Relaxed structures from a DFT study of W on Si's site in SiGe (F-43m)

They can include metastable forms and reference structures, such as a clean host or a free molecule. Learned potentials proposed many of the starting structures, and made any amorphous part.

A periodic cell (Ge128Si127W, net moment 2 μB), relaxed in r2SCAN:
256
Lattice="-11.0935 11.0935 11.0935 11.0935 -11.0935 11.0935 11.0935 11.0935 -11.0935" pbc="T T T"
Si 9.706 9.707 -9.707
Ge 8.319 8.321 -8.32
Si 9.706 6.935 -6.933
Si 6.933 9.708 -6.934
Ge 8.325 11.093 -5.552
Ge 8.32 5.546 -5.547
Ge 13.868 5.562 -5.531
Ge 5.547 8.319 -5.548
Ge 11.093 8.321 -5.546
Ge 5.547 13.867 -5.548
Si 4.159 4.159 -4.16
Si 9.706 4.16 -4.158
Si 15.254 4.161 -4.157
Si 6.934 6.933 -4.161
Si 12.478 6.943 -4.15
Si 4.16 9.706 -4.162
Si 9.707 9.708 -4.16
Si 6.942 12.482 -4.169
Si 4.16 15.254 -4.161
Ge 2.772 2.773 -2.773
Ge 8.319 2.774 -2.772
Ge 13.867 2.774 -2.773
Ge 5.547 5.545 -2.774
Ge 11.093 5.548 -2.772
Ge 8.321 8.319 -2.774
Ge 5.561 11.092 -2.788
Si 4.156 1.387 -1.383
Si 9.706 1.387 -1.386
Si 15.253 1.387 -1.386
Si 1.386 4.16 -1.387
Si 6.933 4.159 -1.386
Si 12.48 4.16 -1.386
Si 4.16 6.931 -1.387
Si 9.707 6.933 -1.386
Si 6.935 9.706 -1.387
Si 4.179 12.482 -1.406
Ge 2.772 -0.001 0.002
Ge 8.32 0.001 0
Ge 13.865 0.001 0
Ge 19.413 0 0.001
Ge 0.001 2.774 0.002
Ge 5.546 2.773 0.001
Ge 11.094 2.772 0
Ge 16.639 2.773 0
Ge 2.773 5.546 0
Ge 8.325 5.541 0
Ge 13.866 5.546 0
Ge -0.001 8.317 0
Ge 5.561 8.305 -0.001
Ge 11.093 8.32 0.001
Ge 2.819 11.047 -0.046
Ge 8.32 11.093 0
Ge 5.549 13.867 0
Ge 2.773 16.643 0
Ge -0.001 19.414 0
Si 4.16 -1.387 1.387
Si 9.709 -1.384 1.386
Si 15.25 -1.384 1.388
Si 1.386 1.387 1.387
Si 6.933 1.387 1.387
Si 12.48 1.387 1.387
Si 18.026 1.387 1.387
Si -1.387 4.16 1.387
Si 4.16 4.16 1.387
Si 9.709 4.157 1.388
Si 15.25 4.157 1.386
Si 1.386 6.932 1.387
Si 6.942 6.924 1.389
Si 12.48 6.933 1.387
Si 4.179 9.688 1.389
Si 9.706 9.707 1.387
W 1.386 12.48 1.387
Si 6.934 12.48 1.387
Si 4.179 15.273 1.385
Si 1.386 18.028 1.387
Ge 2.773 -2.773 2.774
Ge 8.325 -2.768 2.774
Ge 13.866 -2.773 2.773
Ge 0.001 -0.001 2.772
Ge 5.546 0 2.773
Ge 11.094 0.001 2.774
Ge 16.639 0.001 2.773
Ge -2.774 2.773 2.773
Ge 2.772 2.774 2.772
Ge 8.32 2.773 2.773
Ge 13.865 2.772 2.774
Ge -0.001 5.546 2.774
Ge 5.547 5.545 2.774
Ge 11.094 5.546 2.773
Ge 16.634 5.541 2.774
Ge 2.773 8.317 2.774
Ge 8.321 8.319 2.774
Ge -0.047 11.047 2.82
Ge 5.549 11.093 2.774
Ge 2.819 13.913 2.82
Ge -0.001 16.643 2.774
Si 4.16 -4.158 4.161
Si 9.707 -4.16 4.159
Si 15.252 -4.16 4.16
Si 1.386 -1.387 4.16
Si 6.933 -1.386 4.159
Si 12.48 -1.387 4.16
Si -1.384 1.387 4.157
Si 4.156 1.386 4.157
Si 9.706 1.387 4.16
Si 15.253 1.387 4.16
Si -4.161 4.159 4.159
Si 1.386 4.16 4.16
Si 6.933 4.159 4.16
Si 12.48 4.16 4.16
Si -1.388 6.931 4.161
Si 4.16 6.932 4.161
Si 9.707 6.933 4.16
Si -4.163 9.706 4.161
Si 1.388 9.688 4.18
Si 6.934 9.707 4.161
Si -1.406 12.482 4.18
Si 4.179 12.478 4.18
Si -4.162 15.254 4.161
Si 1.384 15.273 4.18
Ge 8.321 -5.546 5.548
Ge 5.547 -2.772 5.548
Ge 11.093 -2.774 5.546
Ge 2.772 0 5.547
Ge 8.319 0 5.546
Ge 13.867 0 5.546
Ge 0 2.773 5.547
Ge 5.541 2.774 5.542
Ge 11.093 2.774 5.546
Ge -2.775 5.545 5.548
Ge 2.773 5.545 5.548
Ge 8.318 5.548 5.545
Ge 13.867 5.548 5.546
Ge -5.549 8.319 5.548
Ge 5.545 8.321 5.546
Ge 11.093 8.326 5.542
Ge 8.321 11.093 5.548
Ge -5.549 13.867 5.548
Ge -0.002 8.305 5.562
Ge -2.789 11.092 5.562
Ge 2.773 11.093 5.55
Ge -0.001 13.867 5.55
Ge 5.561 13.868 5.562
Si 9.707 -6.934 6.934
Si 6.934 -4.159 6.934
Si 12.478 -4.169 6.924
Si 4.159 -1.386 6.934
Si 9.706 -1.387 6.932
Si 1.386 1.387 6.934
Si 6.923 1.385 6.924
Si 12.48 1.387 6.932
Si -1.386 4.159 6.934
Si 4.159 4.159 6.934
Si 9.705 4.161 6.931
Si -4.161 6.933 6.934
Si 1.388 6.924 6.943
Si 6.932 6.934 6.933
Si 12.482 6.943 6.924
Si -6.935 9.708 6.934
Si -1.388 9.706 6.936
Si 4.16 9.707 6.935
Si 9.707 9.707 6.934
Si -4.17 12.482 6.943
Si 1.386 12.48 6.935
Si 6.942 12.478 6.943
Ge 8.325 -8.32 8.326
Ge 5.547 -5.546 8.322
Ge 11.093 -5.548 8.32
Ge 2.773 -2.768 8.326
Ge 8.32 -2.773 8.321
Ge 13.868 -2.789 8.305
Ge 0 0.001 8.321
Ge 5.545 0 8.32
Ge 11.093 0 8.317
Ge -2.773 2.774 8.32
Ge 2.773 2.773 8.321
Ge 8.304 2.775 8.305
Ge 13.867 2.774 8.317
Ge -5.548 5.546 8.321
Ge -0.001 5.541 8.326
Ge 5.545 5.548 8.319
Ge 11.092 5.562 8.305
Ge -8.32 8.321 8.32
Ge -2.775 8.319 8.322
Ge 2.773 8.319 8.322
Ge 8.318 8.322 8.319
Ge -5.553 11.093 8.326
Ge -0.001 11.093 8.321
Ge 5.547 11.093 8.322
Si 9.709 -9.707 9.71
Si 6.933 -6.934 9.708
Si 4.159 -4.16 9.708
Si 9.706 -4.161 9.707
Si 1.385 -1.384 9.71
Si 6.931 -1.387 9.707
Si 12.478 -1.406 9.688
Si -1.387 1.387 9.707
Si 4.16 1.387 9.707
Si 9.687 1.385 9.688
Si -4.159 4.16 9.707
Si 1.387 4.157 9.71
Si 6.93 4.161 9.706
Si 12.482 4.179 9.688
Si -6.934 6.935 9.707
Si -1.386 6.933 9.708
Si 4.159 6.933 9.708
Si 9.705 6.936 9.706
Si -9.707 9.707 9.707
Si -4.161 9.708 9.708
Si 1.386 9.707 9.707
Si 6.933 9.707 9.708
Ge 11.047 2.819 11.048
Ge 8.319 -5.548 11.093
Ge 5.545 -2.774 11.093
Ge 2.773 0.001 11.095
Ge 8.316 0 11.093
Ge -0.001 2.772 11.095
Ge 5.546 2.774 11.093
Ge -2.773 5.548 11.093
Ge 2.773 5.546 11.094
Ge 8.304 5.562 11.092
Ge -5.547 8.321 11.093
Ge 0 8.32 11.094
Ge 5.541 8.326 11.093
Si 6.923 -4.169 12.478
Si 4.159 -1.387 12.48
Si 9.687 -1.406 12.478
Si 1.386 1.387 12.48
Si 6.932 1.387 12.48
Si -1.387 4.16 12.48
Si 4.16 4.16 12.48
Si 9.687 4.179 12.482
Si -4.151 6.943 12.478
Si 1.386 6.933 12.48
Si 6.923 6.943 12.482
Ge 2.773 -2.773 13.866
Ge 8.304 -2.789 13.868
Ge -0.001 0.001 13.866
Ge 5.546 0 13.867
Ge -2.773 2.774 13.867
Ge 2.773 2.772 13.866
Ge 8.316 2.774 13.867
Ge 0 5.546 13.866
Ge 5.545 5.548 13.867
Ge -5.532 5.562 13.868
Si 4.159 -4.16 15.253
Si 1.387 -1.384 15.251
Si -1.387 1.387 15.254
Si 4.159 1.387 15.254
Si -4.158 4.161 15.255
Si 1.385 4.157 15.251
Ge 2.773 0.001 16.64
Ge 0 2.773 16.64
Ge 2.773 5.541 16.635
Si 1.386 1.387 18.027
Ge 0 0 19.414

A periodic cell (Ge128Si127W, charge -1, net moment 1 μB), relaxed in r2SCAN:
256
Lattice="-11.0935 11.0935 11.0935 11.0935 -11.0935 11.0935 11.0935 11.0935 -11.0935" pbc="T T T"
Si 9.706 9.707 -9.706
Ge 8.321 8.323 -8.318
Ge 11.09 11.091 -8.318
Si 9.707 6.935 -6.93
Si 6.932 9.707 -6.93
Si 9.705 12.478 -6.93
Ge 8.318 5.549 -5.544
Ge 13.865 5.547 -5.545
Ge 11.092 8.321 -5.541
Ge 8.319 11.092 -5.541
Ge 5.546 13.866 -5.545
Si 4.161 4.162 -4.158
Si 6.933 6.938 -4.156
Si 12.482 6.934 -4.157
Si 9.706 9.707 -4.152
Si 6.929 12.479 -4.157
Ge 2.772 2.773 -2.774
Ge 8.318 2.775 -2.771
Ge 13.865 2.774 -2.772
Ge 5.546 5.549 -2.771
Ge 11.089 5.538 -2.782
Ge 8.313 8.325 -2.767
Ge 5.524 11.09 -2.787
Si 4.159 1.386 -1.386
Si 9.707 1.39 -1.384
Si 15.252 1.386 -1.386
Si 1.385 4.16 -1.386
Si 6.933 4.163 -1.381
Si 12.482 4.163 -1.385
Si 4.161 6.937 -1.383
Si 9.7 6.92 -1.4
Si 1.386 9.707 -1.387
Si 6.913 9.72 -1.398
Si 4.154 12.483 -1.389
Si 6.93 15.25 -1.385
Ge 2.771 -0.001 0
Ge 8.321 0.002 0.003
Ge 13.864 0.001 0.002
Ge 5.543 2.774 0
Ge 11.092 2.778 0.002
Ge 16.647 2.765 0.001
Ge 2.771 5.546 -0.001
Ge 13.887 5.533 0.004
Ge 8.314 5.552 0.005
Ge -0.001 8.321 0.001
Ge 5.546 8.321 0.001
Ge 11.109 8.285 -0.034
Ge 2.772 11.093 0.001
Ge 8.303 11.128 -0.034
Ge -0.001 13.868 0.001
Ge 5.524 13.88 0.004
Ge 2.764 16.648 0.001
Si 4.159 -1.387 1.387
Si 9.706 -1.387 1.387
Si 15.252 -1.387 1.387
Si 1.38 1.381 1.387
Si 6.932 1.39 1.387
Si 12.479 1.389 1.387
Si 18.031 1.381 1.387
Si 4.146 4.149 1.388
Si 15.265 4.149 1.387
Si -1.388 4.159 1.387
Si 9.706 4.168 1.387
Si 1.386 6.933 1.387
Si 6.913 6.922 1.4
Si 12.498 6.922 1.374
Si -1.388 9.707 1.387
Si 4.16 9.707 1.387
W 9.706 9.707 1.387
Si 1.386 12.481 1.387
Si 6.913 12.491 1.374
Si -1.388 15.255 1.387
Si 4.146 15.265 1.387
Si 1.38 18.033 1.387
Ge 2.771 -2.772 2.775
Ge 13.864 -2.774 2.773
Ge 5.547 0.001 2.772
Ge 11.09 0.002 2.771
Ge 16.64 -0.001 2.775
Ge -2.773 2.771 2.775
Ge 2.764 2.765 2.773
Ge 8.319 2.778 2.772
Ge 13.868 2.774 2.775
Ge -0.001 5.546 2.773
Ge 5.524 5.533 2.77
Ge 11.098 5.552 2.769
Ge 2.772 8.32 2.774
Ge 8.303 8.285 2.808
Ge -0.001 11.093 2.773
Ge 5.546 11.093 2.774
Ge -2.775 13.868 2.773
Ge 2.771 13.868 2.776
Ge 8.314 13.861 2.769
Ge -0.002 16.642 2.775
Ge 5.543 16.64 2.774
Si 4.159 -4.16 4.16
Si 15.252 -4.16 4.16
Si 1.386 -1.387 4.163
Si 6.938 -1.387 4.155
Si 12.473 -1.387 4.155
Si 4.159 1.386 4.16
Si 9.705 1.39 4.159
Si 15.252 1.386 4.16
Si -4.16 4.16 4.16
Si 1.383 4.157 4.161
Si 6.929 4.163 4.159
Si 12.478 4.163 4.156
Si -1.387 6.936 4.158
Si 4.154 6.931 4.163
Si 9.711 6.92 4.174
Si -4.162 9.707 4.161
Si 1.386 9.707 4.161
Si 6.913 9.693 4.172
Si -1.389 12.477 4.158
Si 4.161 12.477 4.158
Si -4.159 15.256 4.161
Si 1.385 15.254 4.16
Si 6.933 15.25 4.156
Ge 13.865 -5.548 5.547
Ge 5.554 -2.773 5.539
Ge 11.091 -2.775 5.545
Ge 16.636 -2.774 5.547
Ge 2.775 0.001 5.547
Ge 8.32 0.001 5.545
Ge 13.857 -0.001 5.539
Ge 0 2.771 5.549
Ge 5.546 2.774 5.547
Ge 11.093 2.775 5.545
Ge 2.769 5.545 5.549
Ge 13.865 5.549 5.545
Ge -2.773 5.551 5.543
Ge -5.547 8.318 5.549
Ge -0.001 8.321 5.548
Ge 11.098 8.325 5.542
Ge -2.775 11.093 5.548
Ge 2.771 11.095 5.549
Ge 8.313 11.089 5.542
Ge -5.545 13.869 5.549
Ge -0.002 13.863 5.543
Ge 5.546 13.865 5.545
Ge 8.323 5.538 5.557
Ge 5.524 8.323 5.561
Si 9.705 -6.927 6.94
Si 6.934 -4.161 6.931
Si 12.478 -4.16 6.933
Si 4.172 -1.387 6.922
Si 9.706 -1.387 6.932
Si 15.239 -1.386 6.922
Si 1.385 1.382 6.937
Si 6.933 1.387 6.933
Si 12.477 1.388 6.931
Si -1.388 4.166 6.927
Si 4.157 4.158 6.936
Si 9.706 4.154 6.94
Si 15.251 4.162 6.932
Si -4.16 6.933 6.934
Si 1.383 6.932 6.937
Si 6.929 6.934 6.931
Si 12.478 6.938 6.931
Si -6.921 9.707 6.946
Si -1.388 9.707 6.935
Si 4.145 9.706 6.946
Si 9.706 9.707 6.927
Si -4.159 12.481 6.937
Si 1.385 12.48 6.934
Si 6.933 12.475 6.931
Si -1.388 15.247 6.927
Si 4.161 15.252 6.932
Ge 5.549 -5.549 8.319
Ge 11.091 -5.542 8.325
Ge 2.794 -2.77 8.306
Ge 8.318 -2.773 8.32
Ge 13.865 -2.775 8.319
Ge 0.004 -0.005 8.326
Ge 5.546 0.002 8.319
Ge 11.093 -0.001 8.32
Ge -2.771 2.782 8.311
Ge 2.771 2.771 8.323
Ge 8.32 2.769 8.325
Ge 13.863 2.775 8.319
Ge -5.547 5.546 8.321
Ge 0 5.545 8.323
Ge 5.546 5.547 8.32
Ge 11.093 5.549 8.319
Ge -8.319 8.319 8.321
Ge -2.773 8.319 8.323
Ge 2.764 8.321 8.329
Ge 8.319 8.321 8.316
Ge -5.539 11.093 8.329
Ge -0.002 11.095 8.323
Ge 5.543 11.094 8.321
Ge 11.092 11.092 8.316
Ge 8.318 13.865 8.319
Si 6.934 -6.936 9.706
Si 4.164 -4.163 9.705
Si 9.705 -4.157 9.71
Si 1.405 -1.4 9.696
Si 6.932 -1.387 9.706
Si -1.382 1.4 9.693
Si 4.157 1.384 9.71
Si 9.706 1.384 9.71
Si 1.384 4.157 9.712
Si 6.933 4.16 9.707
Si 12.477 4.163 9.706
Si -6.935 6.934 9.708
Si -1.389 6.93 9.709
Si 4.159 6.934 9.708
Si 9.705 6.935 9.704
Si -4.156 9.707 9.713
Si 1.38 9.707 9.713
Si 6.932 9.707 9.705
Ge 11.091 -8.322 11.093
Ge 8.318 -5.548 11.094
Ge 5.545 -2.773 11.094
Ge 2.772 -0.001 11.094
Ge 8.318 -0.001 11.095
Ge 0.004 2.768 11.099
Ge 5.546 2.775 11.092
Ge -2.775 5.542 11.095
Ge 2.775 5.547 11.093
Ge 8.32 5.549 11.093
Ge -5.547 8.319 11.095
Ge -0.004 8.318 11.097
Ge 5.547 8.321 11.093
Ge 11.09 8.323 11.092
Ge 8.321 11.091 11.092
Si 6.932 -4.161 12.481
Si 4.158 -1.387 12.481
Si 1.405 1.398 12.494
Si 6.932 1.387 12.481
Si -1.388 4.153 12.481
Si 4.172 4.172 12.481
Si -4.161 6.931 12.481
Si 1.385 6.931 12.481
Si 6.938 6.939 12.481
Ge 5.546 -5.548 13.869
Ge 2.772 -2.773 13.867
Ge 8.318 -2.772 13.866
Ge 0.015 0.035 13.902
Ge 5.545 0 13.867
Ge 2.794 2.787 13.864
Ge -0.001 5.542 13.866
Ge 5.554 5.555 13.867
Ge -2.772 8.318 13.864
Si 4.157 -4.157 15.251
Si 1.405 -1.373 15.266
Si -1.393 1.4 15.268
Si 4.164 1.389 15.257
Si 1.388 4.157 15.253
Si -1.387 6.93 15.252
Ge -2.775 5.545 16.639
Ge 2.794 -0.003 16.655
Ge -0.005 2.783 16.65
Si 1.388 1.386 18.024
Si 1.385 -1.387 20.798
Si -1.387 1.385 20.798
